crystal & symmetry & system & lab value & functional & remark & result \\
\hline
MoP & P3m1 & neutral O$_\text{i}$ defect, biaxially strained by +1.2% in the (0001) plane, cell of 36 atoms & - & DFT (PBEsol) & - & mean density of states in a window of roughly ±0.4 eV centred on E$_F$ 0.401 states/eV per atom \\
CdAgLi$_2$ & F$\bar{4}$3m & - & - & DFT (PBEsol) & - & average volume per atom 16.8 A^3/atom \\
cubic AlLaO$_3$ & - & - & a = 3.79 Å (E2_1 (perovskite type)); AlLaO3 (perovskite, R-3c): density 6.532 g/cm³ (from unit-cell volume) & DFT (PBE) & - & a-axis length 3.811 Å; volumetric mass density 6.418 g cm⁻³; ⟨d$_{NN}$⟩ 2.063 Å; mean Al–neighbor distance (6 nearest neighbors) 1.905 Å \\
BiSbTe$_3$ & C2/m & free-standing 2D crystal, 2 monolayers & - & PBE+D3 & - & computed minimum direct band gap 0.510 eV \\
AlGa$_2$As$_3$ & P3m1 & - & - & PBE0 & - & computed maximum bandgap in the neighbourhood of the Fermi energy 2.395 eV; computed gap between the highest occupied and lowest unoccupied levels 2.395 eV \\
Sn3S2Se3Te & Cm & - & - & optB88-vdW & doubtful & mean density of states in a window of roughly ±0.2 eV centred on E$_F$ 0.106 states/eV per atom \\
SrPbZrTiO6 & I-4 & (100) surface, 5.7 Å film & - & revPBE & - & E$_{vac}$ − E$_{VBM}$ 4.59 eV \\
AlInPAs & P3m1 & - & - & GLLB-SC & - & computed minimum direct band gap 1.483 eV \\
GaInS$_2$ & Pmn2$_1$ & - & - & DFT (PBEsol) & - & bulk modulus B 35 GPa \\
WNbS$_4$ & Cm & free-standing 2D crystal, 1L & - & PBE+D3(BJ) & - & work function Φ 5.86 eV \\
AlInGa4P4As2 & Cm & (010) surface, 11.9 Å film & - & HSE06@PBE & - & E$_{vac}$ − E$_{VBM}$ 5.58 eV \\
CdSrBa$_2$Ge$_4$Si & Cm & - & - & DFT (PBEsol) & - & heat of formation -0.45 eV/atom \\
AuBr & P42/ncm & sheet, 1 layer & - & DFT-LDA & doubtful & hole effective mass (harmonic mean over directions) 0.799 m₀ \\
γ-TiAl & P4/mmm & Zr substituting for Ti, 6.25% Zr & - & DFT (r2SCAN) & - & mean density of states in a window of roughly ±0.4 eV centred on E$_F$ 0.786 states/eV per atom \\
AlGaTe$_2$ & P3m1 & free-standing 2D crystal, 1L & - & PBE+D3(BJ) & doubtful & electron affinity 3.63 eV \\
SnS & Pnma & (010) face, film 8.1 angstroms in thickness & - & rVV10 & doubtful: it includes the strain energy of another functional's geometry & surface formation energy 0.53 J/m2 \\
HfZrO4 & Pmmn & (100) surface, 8.9 Å film & - & DFT (PBEsol) & - & electron affinity 2.05 eV \\
NbSi$_2$ & - & (0001) surface slab, t ≈ 9 Å, outermost Nb atoms replaced with Ta & - & DFT (r2SCAN) & - & mean density of states in a window of roughly ±0.2 eV centred on E$_F$ 0.707 states/eV per atom \\
FeCo & Pm$\bar{3}$m & - & - & DFT (PBE) & doubtful & mean density of states in a window of roughly ±0.4 eV centred on E$_F$ 0.697 states/eV per atom; near-E$_F$ spin polarization -54.78 % \\
CaN$_2$ & I4/mmm & B$_\text{N}$ defect, substituted fraction x = 1/16 & - & DFT-LDA & doubtful: it includes the strain energy of another functional's geometry & energy of substitution 0.65 eV \\
B1 YAs & - & neutral Li$_\text{i}$ defect, 32-atom supercell & - & DFT (PBEsol) & - & mean density of states in a window of roughly ±0.4 eV centred on E$_F$ 0.138 states/eV per atom \\
InNi$_4$Sb & P$\bar{6}$m2 & (11$\bar{2}$0) face, film 8.6 angstroms in thickness & - & DFT-LDA & - & mean density of states in a window of roughly ±0.2 eV centred on E$_F$ 0.810 states/eV per atom \\
NbNi2In & P4/mmm & (110) surface, 8.9 Å film & - & DFT (PBEsol) & - & surface formation energy 1.44 J/m2 \\
MgZnO2 & P-6m2 & N substituting for O (next to 3 Mg and 2 Zn), 6.25% N & - & DFT (r2SCAN) & - & a-axis length 3.485 Å; lattice parameter c 4.254 Å; mean dopant–neighbour distance over the 5 closest atoms 2.058 Å; atomic volume change ΔΩ/Ω$_0$ 0.248 % \\
fluorite CaF$_2$ & - & neutral V$_\text{Ca}$ defect, supercell size: 24 atoms, chemical potential limit: Ca-rich & - & DFT (PBEsol) & - & formation energy 13.96 eV \\
Ge4STeSe2 & - & sheet & - & DFT (PBEsol) & - & heat of formation -0.12 eV/atom \\
Cd$_2$PI & R3m & (11$\bar{2}$0) face, film 6.5 angstroms in thickness & - & CHGNet 0.3.0 (machine-learned potential) & - & surface formation energy 0.18 J/m2 \\
rhombohedral KNbO3 & R3m & - & - & PBE0@PBE & - & computed maximum bandgap in the neighbourhood of the Fermi energy 4.963 eV; computed gap between the highest occupied and lowest unoccupied levels 4.963 eV \\
wurtzite AlSb & P63mc & (10-10) surface, 15.2 Å film & AlSb (phase not stated): ionisation energy 5.22 eV (photothreshold) & DFT (PBE) & - & E$_{vac}$ − E$_{VBM}$ 4.81 eV \\
PbSe & Cmcm & free-standing 2D crystal, 3 monolayers & - & DFT-LDA & - & energy of cleavage 0.40 J/m2 \\
brookite TiO$_2$ & - & (010) face, film 9.2 angstroms in thickness & TiO2 (anatase, I41/amd): ionisation energy 7.3 eV (valence band maximum relative to vacuum) & DFT (PBEsol) & - & E$_{vac}$ − E$_{VBM}$ 7.92 eV \\
Cd$_2$TeS & P$\bar{4}$m2 & neutral V$_\text{Te}$ defect, 32-atom supercell & - & DFT (PBE) & - & mean outward NN displacement Δr around the defect -0.121 Å; largest atomic shift in the host crystal 0.811 Å \\